Calculated properties

GGA-PBE run on tetragonal ordered Ga₀.₅Al₀.₅Sb [No. 115], pressure: 2 GPa finished: lowest zone-center optical phonon frequency (negative if imaginary) = 55.45 cm^-1
Stillinger-Weber (force field) run on orthorhombic Zn₂Hg₂CdTe₅ [No. 44], under uniaxial strain of +2.25% in the [100] direction, other dimensions fixed finished: lowest zone-center optical phonon frequency (negative if imaginary) = 33.93 cm^-1
MACE-MPA-0 (machine-learned potential) run on rhombohedral ordered In₀.₆Ga₀.₄N [No. 166] finished: lowest zone-center optical phonon frequency (negative if imaginary) = -131.5 cm^-1
PET-OMAD-S (machine-learned potential) run on monoclinic Al₂YIn₃N₆ [No. 8] finished: lowest zone-center optical phonon frequency (negative if imaginary) = 83.42 cm^-1
GGA-PBE run on trigonal GaScYN₃ [No. 156], (0001)-plane biaxial strain: -3%, cell clamped out of plane finished: lowest zone-center optical phonon frequency (negative if imaginary) = 107.0 cm^-1, average high-frequency dielectric constant = 9.718
PET-OMat-S (machine-learned potential) run on MoSe2, sheet finished: lowest zone-center optical phonon frequency (negative if imaginary) = 162.3 cm^-1
SevenNet-l3i5 (machine-learned potential) run on cubic AlSc₃C [No. 221], constrained to the Ti₃AlC lattice finished: lowest zone-center optical phonon frequency (negative if imaginary) = 206.0 cm^-1
PBE+D3(BJ) run on In2TeSe, sheet, +2% biaxial strain in its plane finished: lowest zone-center optical phonon frequency (negative if imaginary) = 26.89 cm^-1
GGA-PBE run on Mo6Cr7 [R-3m] finished: lowest zone-center optical phonon frequency (negative if imaginary) = 90.64 cm^-1
GGA-PBEsol run on SiGe [Pmma] finished: lowest zone-center optical phonon frequency (negative if imaginary) = 91.87 cm^-1
PET-OMAD-S (machine-learned potential) run on tetragonal In₆BP₅As₂ [No. 107] finished: lowest zone-center optical phonon frequency (negative if imaginary) = -375.5 cm^-1
SevenNet-0 (machine-learned potential) run on tetragonal SnZrPb₂O₆ [No. 107] finished: lowest zone-center optical phonon frequency (negative if imaginary) = -72.51 cm^-1
GGA-PBE run on orthorhombic SnCa₂O₄ [No. 55], [001] axis strained uniaxially by -0.5% finished: lowest zone-center optical phonon frequency (negative if imaginary) = 100.3 cm^-1
SevenNet-l3i5 (machine-learned potential) run on BCT-ZnO finished: lowest zone-center optical phonon frequency (negative if imaginary) = 48.44 cm^-1
MACE-MPA-0 (machine-learned potential) run on IrAl2 [P4/mmm] finished: lowest zone-center optical phonon frequency (negative if imaginary) = 161.7 cm^-1
PET-OMat-S+D3(BJ) (machine-learned potential) run on tetradymite-type Sb₂SeTe₂ finished: lowest zone-center optical phonon frequency (negative if imaginary) = 44.61 cm^-1
PET-OMAD-S (machine-learned potential) run on orthorhombic CdCa₂Sb [No. 38] finished: lowest zone-center optical phonon frequency (negative if imaginary) = 67.09 cm^-1
GGA-PBE run on tetragonal ZnRhY₂ [No. 123], (001)-plane biaxial strain: +3%, cell clamped out of plane finished: lowest zone-center optical phonon frequency (negative if imaginary) = 76.67 cm^-1
r²SCAN run on TiW [Pm-3m], +2.4% uniaxial strain along [111] finished: lowest zone-center optical phonon frequency (negative if imaginary) = 239.5 cm^-1
CHGNet 0.3.0 (machine-learned potential) run on orthorhombic Te₃MoO₁₂ [No. 25] finished: lowest zone-center optical phonon frequency (negative if imaginary) = -130.8 cm^-1
MS2 run on cubic RuReTa₂ [No. 225] finished: lowest zone-center optical phonon frequency (negative if imaginary) = 152.8 cm^-1
r²SCAN run on orthorhombic ordered Ge₀.₂₅Si₀.₇₅ [No. 26], [001], [100] shear strain component = +4.5% finished: lowest zone-center optical phonon frequency (negative if imaginary) = 79.03 cm^-1
GGA-PBE run on trigonal Mg₂K₂PSb [No. 156] finished: lowest zone-center optical phonon frequency (negative if imaginary) = 21.82 cm^-1
GGA-PBEsol run on SnSi4C5 [Imm2], +0.5% biaxial strain in the (001) plane finished: lowest zone-center optical phonon frequency (negative if imaginary) = 152.1 cm^-1